{"compound": "InGaZnO4 quenched into the amorphous state at 3 K ps⁻¹", "system": "Zn atom (bonded to 4 O; 2.82 Å from the defect) at an O vacancy (charge +2; the missing O was bonded to 2 Ga and 1 Zn; nearest metals Ga at 1.9 Å, Ga at 2.0 Å, Zn at 2.7 Å, Zn at 2.8 Å and Zn at 3.2 Å)", "method": "DFT (r2SCAN)", "remark": "not checked against measurements; a learned potential made the glass; without the cell's charged background, about 0.2 eV higher per unit of positive charge; with the core hole its sign may differ", "initial-state Zn 1s binding energy relative to the average for zinc in the defect-free film [eV]": 0.50, "initial-state ΔBE(Zn 1s) vs. the same atom without the defect [eV]": 0.12}